Cs2NaGaF6 in Fm-3m, No. 225 by PET-OMAD-S (machine-learned potential) → isotropic shear modulus μ (Hill approximation) 20.22 GPa, Young's modulus (Voigt–Reuss–Hill average) 51.83 GPa, stiffness matrix element C11 58.73 GPa, stiffness matrix element C12 29.95 GPa, stiffness matrix element C44 25.40 GPa, ν (Hill average) 0.282
cubic perovskite AgMgF3 in Pm-3m by WC → isotropic shear modulus μ (Hill approximation) 39.78 GPa, Young's modulus (Voigt–Reuss–Hill average) 103.7 GPa, stiffness matrix element C11 161.5 GPa, stiffness matrix element C12 50.83 GPa, stiffness matrix element C44 31.82 GPa
CaZn3O4 in C2/m, No. 12 by SevenNet-l3i5 (machine-learned potential) → isotropic shear modulus μ (Hill approximation) 42.08 GPa, Young's modulus (Voigt–Reuss–Hill average) 109.1 GPa, ν (Hill average) 0.296, longitudinal wave speed c_L in a polycrystal 5.124 km/s, polycrystalline shear wave velocity 2.760 km/s, Debye temperature (elastic) 409.0 K
AuCuSn2 in R-3, No. 148 by PET-MAD-S 1.6 (machine-learned potential) → isotropic shear modulus μ (Hill approximation) 24.02 GPa, Young's modulus (Voigt–Reuss–Hill average) 65.66 GPa, stiffness matrix element C11 107.3 GPa, stiffness matrix element C12 77.40 GPa, stiffness matrix element C13 55.69 GPa, stiffness matrix element C33 149.6 GPa
CdHgZnSe3 in Imm2 by MACE-MPA-0 (machine-learned potential) → isotropic shear modulus μ (Hill approximation) 15.60 GPa, Young's modulus (Voigt–Reuss–Hill average) 41.91 GPa
AuGaSeTe in P3m1, No. 156 by PET-MAD-S 1.6 (machine-learned potential) → isotropic shear modulus μ (Hill approximation) 7.42 GPa, Young's modulus (Voigt–Reuss–Hill average) 21.23 GPa, stiffness matrix element C11 77.45 GPa, stiffness matrix element C12 51.78 GPa, stiffness matrix element C13 25.59 GPa, stiffness matrix element C33 91.06 GPa
GeCO4 in Cc by SevenNet-l3i5 (machine-learned potential) → isotropic shear modulus μ (Hill approximation) 33.90 GPa, Young's modulus (Voigt–Reuss–Hill average) 81.15 GPa, ν (Hill average) 0.197, longitudinal wave speed c_L in a polycrystal 5.018 km/s, polycrystalline shear wave velocity 3.082 km/s, Debye temperature (elastic) 448.3 K
hexagonal Na3Sb in P63/mmc by PET-OMAD-S (machine-learned potential) → isotropic shear modulus μ (Hill approximation) 12.77 GPa, Young's modulus (Voigt–Reuss–Hill average) 31.44 GPa, stiffness matrix element C11 41.81 GPa, stiffness matrix element C12 13.85 GPa, stiffness matrix element C13 4.66 GPa, stiffness matrix element C33 45.71 GPa